{"compound": "Cd₂Au₄Sr", "space_group": "#139", "method": "r2SCAN", "calculated density [g cm⁻³]": 12.41, "formation energy with respect to competing phases [meV per atom]": -50, "density of states at the Fermi level [per eV per atom]": 0.23}
{"compound": "antiperovskite Sr₃GeO", "space_group": "#62", "method": "PBE", "calculated density [g cm⁻³]": 4.44, "formation energy with respect to competing phases [meV per atom]": -9, "E_coh per atom [eV/atom]": 3.76}